Calculated properties

According to PBE+D3(BJ), a nanosheet of ordered Hf0.5Ti0.5Se2 (space group C2/m) (2 ML) has a work function Φ of 5.30 eV.
At the PET-MAD-S 1.6 (machine-learned potential) level, the (11-20) surface of GaAlNP (space group R3m) (7.0 Å film) shows a specific surface energy of 0.59 J m-2.